DFT results

1. hexagonal Sn2PbSi in P-6m2, ε_[0001] = -3%, uniaxial: PBEsol (remark: doubtful) D(E) averaged from about 0.2 eV below to about 0.2 eV above EF 0.207 states/eV per atom
2. tetragonal Ba2ZnAl in P4/mmm: mBEEF D(E) averaged from about 0.2 eV below to about 0.2 eV above EF 0.765 states/eV per atom, mean Fermi velocity ⟨vF⟩ 3.657 10⁵ m/s
3. hexagonal IrRuGe in P-62m: r2SCAN ΔEf 0.01 eV per atom
4. rhombohedral Zr2AlN in R-3m: BLYP ΔEf -1.04 eV per atom
5. Au8SF6 in R-3: PBEsol Voigt–Reuss–Hill shear modulus 13.52 GPa, E_Hill 38.59 GPa, elastic modulus C11 102.7 GPa, elastic modulus C12 79.61 GPa, elastic modulus C13 82.71 GPa, elastic modulus C33 105.9 GPa
6. rhombohedral Rb2AuI in R-3m: r2SCAN min. optical phonon freq. at Γ (imag. as negative) 43.30 cm⁻¹
7. tetragonal RuPtGa2 in P4/mmm: vdW-DF3-opt1 ΔEf -0.46 eV per atom
8. tetragonal Ti4NiZn in P4/mmm: PET-OMat-S (machine-learned potential) ΔEf -0.24 eV per atom
9. Hf2S3Se in Pm, -2.25% biaxial strain in the (100) plane: PET-MAD-S 1.6+D3(BJ) (machine-learned potential) cell volume per atom 22.3 Å³/atom
10. orthorhombic Na3TaSe2S2 in Fmm2: PBEsol (remark: doubtful) mh* (harmonic average over directions) 6.319 m₀
11. CaVZnF6 in P312, +1.2% biaxial strain in the (0001) plane: r2SCAN magnetization M 0.33 μ_B/atom
12. rhombohedral La2InFeO6 in R-3: r2SCAN (remark: not the ground state) maximum local spin moment 4.053 μB